Simulation summary

Task: estimate the DFT-r2SCAN result for vacancy-mediated migration of Rh in TiN (Fm-3m, cubic) (on N's site, paired with a vacancy of N) (remark: this method missed its lab check).
Answer: activation energy of diffusion at a fixed vacancy concentration 3.37 eV

Task: estimate the RPBE on r2SCAN geometries result for vacancy-mediated migration of Os in RuSi (Pm-3m, cubic) (on Ru's site, paired with a vacancy of Ru) (remark: the same calculation in r2SCAN missed its lab check; sensitive to the numerical settings).
Answer: activation energy of diffusion at a fixed vacancy concentration 4.15 eV